DFT results

near-interface V_O–H defect in the SiO2/GaN(1-100) stack, depth in a-SiO2 = 0.7 Å, relative to interface 1 / r2SCAN (remark: one site in one model; one charge is only metastable; the passivant doesn't stay bonded at the defect; the same calculation in HSE06 missed its lab check) / thermodynamic charge transition level ε(+3/+1) referenced to the GaN valence band maximum: -0.09 eV
Ga DB (3 N back-bonds) with Ge on the Ga site, Si3N4 on polar GaN, near-interface, distance from interface 1 0.6 Å, within GaN, (0001) Ga-face in contact with Si3N4 / HSE06 (remark: one site in one model; this method missed its lab check) / thermodynamic charge transition level ε(+2/+1) referenced to the GaN valence band maximum: 1.01 eV / thermodynamic charge transition level ε(+1/0) referenced to the GaN valence band maximum: 1.42 eV
N replacing O near the interface between an Al2SiO5 overlayer and GaN(0001), a-Al2SiO5 on Ga-face GaN(0001), interface 1, 0.8 Å into the a-Al2SiO5, 2 Al + 1 Ga neighbours / HISS (remark: one site in one model; not converged with the cell's size; the same calculation in HSE06 missed its lab check) / thermodynamic charge transition level ε(+2/0) referenced to the GaN valence band maximum: 1.57 eV